formula & case & theory & remark & result \\
\hline
cleavage of the Si–N bond of the silicon nitride cluster model Si(NH$_{2}$)$_{2}$F-NHSiH$_{3}$ by HF in aqueous solution & 1 M etchant, 3 more waters treated explicitly, associative channel, distinct from the lowest-lying path found & PBE0-D3(BJ)/SMD//B3LYP-D4 & this method missed its lab check; ωB97M-V's Si-N barriers are far below those from measured etch rates & Gibbs free energy of activation ΔG‡ at 25 °C for the greatest climb from the reactants or any previously reached minimum 70.2 kJ mol⁻¹ \\
Si–O bond cleavage in SiF$_{3}$-OSi(CH$_{3}$)$_{3}$ (silylated oxide or low-k film cluster model) by HF$_{2}$⁻ in aqueous solution & explicit solvation by 3 further H2O, 1 mol dm⁻³ etchant, by an associative mechanism & ωB97M-V/C-PCM//B3LYP-D4 & this method missed its lab check; rough, as its top isn't a saddle & Gibbs free energy of activation ΔG‡ at 25 °C for the greatest climb from the reactants or any previously reached minimum 41.9 kJ mol⁻¹; log10 of the reaction rate per bond in 1/s from the Eyring equation at 25 °C with 1 M etchant 5.5 \\
Si–Si oxidation by HO$_{2}$⁻(aq) in silicon modeled as the SiF$_{3}$-SiH$_{3}$ cluster & 3 additional explicit waters, etchant concentration 1 mol L⁻¹, via a stepwise oxidation mechanism, not the lowest route located & DLPNO-CCSD(T)/CBS//B3LYP-D4 plus ωB97M-V/SMD solvation & this method missed its lab check & Gibbs free energy of activation ΔG‡ at 25 °C for the greatest climb from the reactants or any previously reached minimum 77.2 kJ mol⁻¹ \\
aqueous cleavage of the Si-O bond of Si(OH)3-OAl(OH)3⁻ (a cluster model of a silicate of Al) by acid hydrolysis with H3O⁺ & explicit solvation by 3 further H2O, 1 mol dm⁻³ etchant, by an associative mechanism & PBE0-D3(BJ)/SMD//B3LYP-D4 & this method missed its lab check; the metal has fewer neighbors than in many solids, so may react far more easily than its film; the metal may hold too few waters; forms with a further bridge, which can be much lower, were left out & Gibbs free energy of activation ΔG‡ at 25 °C for the greatest climb from the reactants or any previously reached minimum 85.8 kJ mol⁻¹; log10 of the reaction rate per bond in 1/s from the Eyring equation at 25 °C with 1 M etchant -2.2 \\